| compound | symmetry | case | theory | net magnetic moment μ [μB per atom] |
|---|---|---|---|---|
| Ti2CrCoPt2Al2 | F222 | - | TM | 0.13 |
| Cr4Mg2CAs | P-3m1 | - | PBEsol | 0.06 |
| Fe4Pt4Ni | I4/mmm | - | r2SCAN | 1.62 |
| PuSe2 | P4/nmm, No. 129 | ε_biax = +1.5% in the (001) plane, all other strains zero | HSE06 | 1.65 |
| CoCu3Mg4 | P4/mmm, No. 123 | - | PBEsol | 0.11 |
| CoGe3Pd3Ti2 | Amm2, No. 38 | - | PBEsol | 0.23 |
| FeMn3Ni3 | P1, No. 1 | - | r2SCAN | 0.00 |
| CuF6Pb | R-3, No. 148 | - | r2SCAN | 0.12 |
| BeSrCaFeO6 | F-43m | - | HSE06 | 0.40 |
| MnS2 | P63mc | -3.6% biaxial strain in the (0001) plane | LDA+SOC | 0.79 |
| Co3NbSi2 | P4/mmm, No. 123 | - | r2SCAN | 0.23 |
| CoCu2Pt2 | P-3m1, No. 164 | - | r2SCAN | 0.49 |
| CrPt7 | I4/mmm, No. 139 | - | OFR2 | 0.34 |
| Hf4FeCu3 | P4/mmm | - | optB88-vdW | 0.05 |
| Ge3MnRu4 | I4/mmm, No. 139 | - | HSE06 | 0.00 |
| Co2Ni5Sn | I4/mmm, No. 139 | - | PBEsol+SOC | 0.63 |